Calculated properties

optB88-vdW//r2SCAN+rVV10 predicts that the reaction [C5H12O2Si]H* + RuO4 → [C5H12O2Si]ORuO2(OH)* at a full inhibitor layer of trimethoxy(propyl)silane (bound by Si(nPr)(OMe)3 + H* → SiC5H13O2* + CH4O; 2.8 per nm²), less one molecule per cell, on amorphous SiO2 with 4.1 OH per nm² (1.45 nm² cell) (remark: not checked against measurements; one patch of a glass that a learned potential made; the slab has a lower form) has a transition-state energy (relative to the separated reactants) of 0.23 eV, an activation barrier (from the adsorbed state) of 1.00 eV and a reaction energy (from the separated reactants to the adsorbed products) of -1.52 eV.
optB88-vdW//r2SCAN+rVV10 predicts that the reaction Mo(cht)(CO)3 → C10H7MoO3* + H* (by C-H scission; Mo(cht)(CO)3 = tricarbonyl(cycloheptatriene)molybdenum) at a full inhibitor layer of (dimethylamino)trimethylsilane (bound by SiMe3(NMe2) → SiC5H14N* + ½ H2; 2.0 per nm²) on W(110) (clean surface) (slab cell with a surface area of 1.48 nm²) (remark: not checked against measurements; the inhibitors move aside, over an unknown barrier) has a transition-state energy (relative to the separated reactants) of 0.94 eV, an activation barrier (from the adsorbed state) of 1.74 eV, a shift of the transition-state energy by the inhibitor (inhibited less uninhibited surface, each at its best site) of 5.65 eV and a reaction energy (from the separated reactants to the adsorbed products) of -0.13 eV.
rev-vdW-DF2//r2SCAN+rVV10 predicts that the reaction Hf(NMe2)4 → Hf(NMe2)3* + NMe2* (Hf(NMe2)4 = tetrakis(dimethylamido)hafnium) at a full inhibitor layer of ethanol (bound by EtOH → C2H5O* + ½ H2; 5.7 per nm²), less one molecule per cell, on bare Ru(0001) (1.57 nm² cell) (remark: not checked against measurements; an unconfirmed saddle; the inhibitors move aside, over an unknown barrier) has a transition-state energy (relative to the separated reactants) of 0.98 eV, an activation barrier (from the adsorbed state) of 1.25 eV and a shift of the transition-state energy by the inhibitor (inhibited less uninhibited surface, each at its best site) of 3.54 eV.
optB88-vdW//r2SCAN+rVV10 gives the reaction Mo(MeCp)(CO)2(NO) → O* + C8H7MoNO2* (Mo(MeCp)(CO)2(NO) = dicarbonyl(methylcyclopentadienyl)(nitrosyl)molybdenum) at a full inhibitor layer of bis(dimethylamino)dimethylsilane (bound by SiMe2(NMe2)2 → SiC4H12N* + C2H6N*; 1.1 per nm²), less one molecule per cell, on pristine (100) surface of TiN (slab cell with a surface area of 1.78 nm²) (remark: not checked against measurements; an unconfirmed saddle; its electronic state is in doubt) a transition-state energy (relative to the separated reactants) of -2.30 eV, an activation barrier (from the adsorbed state) of 0.47 eV and a shift of the transition-state energy by the inhibitor (inhibited less uninhibited surface, each at its best site) of -0.19 eV.
r2SCAN+rVV10 predicts that the reaction Mo(MeCp)(CO)2(NO) → O* + C8H7MoNO2* (Mo(MeCp)(CO)2(NO) = dicarbonyl(methylcyclopentadienyl)(nitrosyl)molybdenum) at a full inhibitor layer of (dimethylamino)trimethylsilane (bound by SiMe3(NMe2) → SiC5H14N* + ½ H2; 2.0 per nm²) on Mo(110) (clean surface) (slab cell with a surface area of 1.54 nm²) (remark: not checked against measurements; the inhibitors move aside, over an unknown barrier; the top may be a constrained point on the way into the layer) has a transition-state energy (relative to the separated reactants) of -0.26 eV and a shift of the transition-state energy by the inhibitor (inhibited less uninhibited surface, each at its best site) of 6.52 eV.
optB88-vdW//r2SCAN+rVV10 gives the reaction O-H* + HfCp(NMe2)3 → O-Hf(C5H5)(NMe2)2* + HNMe2 (HfCp(NMe2)3 = (cyclopentadienyl)tris(dimethylamido)hafnium) at a full inhibitor layer of pyrrole (bound by pyrrole + OH* → C4H4N* + H2O; 3.3 per nm²) on amorphous HfO2 film surface with an areal OH density of 6.7/nm² (slab cell with a surface area of 1.19 nm²) (remark: not checked against measurements; one patch of a glass that a learned potential made) a transition-state energy (relative to the separated reactants) of 0.35 eV, an activation barrier (from the adsorbed state) of 1.61 eV and a shift of the transition-state energy by the inhibitor (inhibited less uninhibited surface, each at its best site) of 2.08 eV.
rev-vdW-DF2//r2SCAN+rVV10 predicts that the reaction HfCl4 → HfCl3* + Cl* at a full inhibitor layer of (dimethylamino)trimethylsilane (bound by SiMe3(NMe2) → SiC5H14N* + ½ H2; 2.0 per nm²), less one molecule per cell, on Co(0001) (clean surface) (slab cell with a surface area of 1.47 nm²) (remark: not checked against measurements; from a constrained structure, not a true saddle) has a transition-state energy (relative to the separated reactants) of -2.14 eV, an activation barrier (from the adsorbed state) of 0.12 eV and a shift of the transition-state energy by the inhibitor (inhibited less uninhibited surface, each at its best site) of -0.40 eV.
r2SCAN+rVV10 predicts that the reaction O-[C4H12NSi]* + TiCl4 → O-TiCl3* + [C4H12NSi]Cl* at a full inhibitor layer of bis(dimethylamino)dimethylsilane (bound by SiMe2(NMe2)2 + H* → SiC4H12N* + C2H7N; 2.0 per nm²) on amorphous TiO2 film surface with an areal OH density of 4.1/nm² (slab cell with a surface area of 1.46 nm²) (remark: not checked against measurements; one patch of a glass that a learned potential made) has a transition-state energy (relative to the separated reactants) of 0.32 eV, an activation barrier (from the adsorbed state) of 0.90 eV and a reaction energy (from the separated reactants to the adsorbed products) of -0.43 eV.
optB88-vdW//r2SCAN+rVV10 predicts that the reaction [C2H3O2]* + RuCpEt(CO)2 → [C2H3O2]Ru(C5H5)Et(CO)* + CO (RuCpEt(CO)2 = dicarbonyl(cyclopentadienyl)(ethyl)ruthenium) at a full inhibitor layer of acetic acid (bound by AcOH + NH2* → C2H3O2* + NH3; 4.3 per nm²), less one molecule per cell, on a-Si3N4 surface bearing 4.3 NH2 groups and 4.3 NH groups per nm² (slab cell with a surface area of 1.16 nm²) (remark: not checked against measurements; an unconfirmed saddle; its edge-sharing tetrahedra may be unusually reactive; one patch of a glass that a learned potential made; the slab has a lower form) has a transition-state energy (relative to the separated reactants) of 1.49 eV and an activation barrier (from the adsorbed state) of 2.52 eV.
optB88-vdW//r2SCAN+rVV10 predicts that the reaction Mo(MeCp)(CO)2(NO) → Mo(MeCp)(CO)2* + NO* (Mo(MeCp)(CO)2(NO) = dicarbonyl(methylcyclopentadienyl)(nitrosyl)molybdenum) on bare C54-TiSi2(001) (1.57 nm² cell) (remark: r2SCAN+rVV10 missed its lab check on barriers; from a constrained structure, not a true saddle; the slab has a lower form) has a transition-state energy (relative to the separated reactants) of -3.98 eV.
r2SCAN on r2SCAN+rVV10 geometries gives the reaction Si-O + NH3 → Si-NH2 + H-O of one molecule with one Si-O bond in CH2-bridged OSG (SiCOH) with CH2 at 25% of the bridging sites (modeled as Si32C16O48H32) (breaking one 1.62 Å bond, chosen for its low saddle-point energy, between an attacked Si with 4 O ligands and a leaving O linking 2 Si at an angle of 135°) (remark: barely checked against measurements; the glass is a bond-switching model; probably about 0.2 eV too low, to judge by coupled cluster on molecules) a transition-state energy (relative to the free gas and the empty glass) of 1.38 eV and an activation barrier (from the molecule's lowest state beside the bond) of 1.37 eV.
rev-vdW-DF2//r2SCAN+rVV10 predicts that the reaction O-H* + Hf(NMe2)4 → O-Hf(NMe2)3* + HNMe2 (Hf(NMe2)4 = tetrakis(dimethylamido)hafnium) at a full inhibitor layer of aniline (bound by aniline + OH* → C6H6N* + H2O; 4.2 per nm²) on Cu2O(100) model of the Cu native oxide, with 5.6 bridging OH sites per nm² (slab cell with a surface area of 1.43 nm²) (remark: not checked against measurements; from a constrained structure, not a true saddle) has a transition-state energy (relative to the separated reactants) of 4.14 eV and an activation barrier (from the adsorbed state) of 4.75 eV.